| formula | space group | system | functional | remark | result | experimental value |
|---|---|---|---|---|---|---|
| Ir3Pt2Al5 | P4/mmm | -1% (001) biaxial strain | HSE06 | - | calculated bandgap energy 0.00 eV | - |
| ZrTiO4 | I41md | under 12 GPa pressure | rigid-ion Morse (force field) | - | cell volume per atom 11.2 Å^3/atom | - |
| Mo3WS12 | Cm | - | r2SCAN+rVV10 | - | formation energy -0.39 eV per atom | - |
| GaSc2N3 | Imm2 | - | HSE06 | - | calculated bandgap energy 3.91 eV | - |
| YNbO4 | P-4m2 | - | GW (G0W0 from HSE06) | - | calculated bandgap energy 3.27 eV | YNbO4 (C2/c): optical gap = 4.4 eV (luminescence excitation spectrum) |
| corundum-type V2O3 | - | - | LAK | - | calculated bandgap energy 0.00 eV | V2O3 (phase not stated): band gap = 0.66 eV (70 K) |
| NaLiRaSnSe4 | I-4 | -2.4% (001) biaxial strain | r2SCAN | - | median optical excitation energy 5.827 eV; strain-induced change in total energy 6.955 meV per atom; mean biaxial stress (tension positive) -1.603 GPa | - |
| BaSr2Ti3O9 | P4/mmm | -0.5% (100) biaxial strain | HSE06 | - | calculated minimum vertical band gap 3.453 eV | - |
| Rb2AgTlF6 | C2/m | [100] axis strained uniaxially by -2% | r2SCAN | - | effective mass of electrons 0.54 mₑ | - |
| V3Cr4Si | Pmmm | - | r2SCAN | - | formation energy -0.03 eV per atom | - |
| Fe3Co2Pt6Ni | Amm2 | under 4.5 GPa pressure | PBEsol | - | electronic density of states near the Fermi level (within about 0.4 eV) 1.018 states/eV per atom; spin polarization around the Fermi energy -38.31 %; maximum atom-resolved spin moment 2.917 μB | - |
| Nb4W2Mo3 | P-3m1 | -1% (0001) biaxial strain | PBEsol | doubtful | electronic density of states near the Fermi level (within about 0.2 eV) 0.551 states/eV per atom | - |
| Mg4SSe3 | P3m1 | - | LDA | - | calculated minimum vertical band gap 2.539 eV | - |
| MgTaAu6 | P4/mmm | +2.4% (100) biaxial strain | OFR2 | - | electronic density of states near the Fermi level (within about 0.2 eV) 0.552 states/eV per atom | - |
| Zn2ScPd3 | P4/mmm | - | BEEF-vdW | without LO-TO splitting | ω_max(Γ) 239 cm-1 | - |
| InB6N4Sb3 | Imm2 | - | LDA | - | calculated bandgap energy 0.00 eV | - |
| Heusler MnCo2Si | Fm-3m | -2% (111) biaxial strain | LDA | doubtful: the average over energy may be far from the value at the Fermi level itself, and can even change the other way | electronic density of states near the Fermi level (within about 0.2 eV) 0.425 states/eV per atom; average Fermi velocity 3.979 10⁵ m/s; spin polarization around the Fermi energy 31.81 % | - |
| ScPS2 | C2/c | - | PET-OMAD-S (machine-learned potential) | - | cell volume per atom 19.0 Å^3/atom | - |
| FeCo4Ga3 | R-3m | -3% (0001) biaxial strain, out-of-plane dimension fixed | PBEsol | - | electronic density of states near the Fermi level (within about 0.2 eV) 0.421 states/eV per atom; spin polarization around the Fermi energy 50.76 %; maximum atom-resolved spin moment 2.648 μB; strain-induced change in total energy 35.85 meV per atom; mean biaxial stress (tension positive) -17.94 GPa | - |
| HfPtVS6 | P312 | on the lattice of HfZrVS6 | sX-LDA | - | calculated bandgap energy 0.00 eV | - |
| Zr2VNi3 | R-3m | - | r2SCAN | - | formation energy -0.30 eV per atom | - |
| FeCo7 | P4/mmm | - | r2SCAN | - | formation energy -0.04 eV per atom | - |
| Ag2BiPO6 | C2/m | - | HSE06 | - | formation energy -1.14 eV per atom | - |
| Mn3FePb2F12 | C2 | - | PBEsol | - | lowest ω_opt(Γ) (< 0 if imaginary) -172.6 cm-1 | - |
| Sc6WO12 | R-3 | under 4.5 GPa pressure | HSE06 | - | calculated bandgap energy 4.21 eV | - |
| Ag2HgSnS2Se2 | Cm | - | B3PW91 | doubtful: it includes the strain energy of another functional's geometry | configurational energy (Fmm2 ordering taken as zero) -0.791 meV per atom | - |
| In2Al3N4P | I-4m2 | using the Ga2Al3N4P cell parameters | TM | - | electronic density of states near the Fermi level (within about 0.2 eV) 0.048 states/eV per atom | - |
| Hf3PtSe8 | P1 | P1 order | PET-OMAD-S+D3(BJ) (machine-learned potential) | - | cell volume per atom 21.6 Å^3/atom | - |
| ZnAs2Te | R3m | +0.5% (0001) biaxial strain | HSE06+D3 | - | calculated minimum vertical band gap 1.143 eV; hole effective mass m_h* harmonically averaged over directions 0.261 mₑ; strain-induced change in total energy 0.394 meV per atom; mean biaxial stress (tension positive) 0.578 GPa | - |
| Ge3Sn3C4 | R3m | - | r2SCAN | - | cell volume per atom 16.6 Å^3/atom | - |
| C12H8Br2AuN4 | P-1 | under 10 GPa pressure | HSE06+D3(BJ) | doubtful: the average over energy may be far from the value at the Fermi level itself, and can even change the other way | electronic density of states near the Fermi level (within about 0.4 eV) 0.098 states/eV per atom | - |
| Zr4MoGa3 | I4/mcm | under 4 GPa pressure | HSE12s | - | calculated bandgap energy 0.00 eV | - |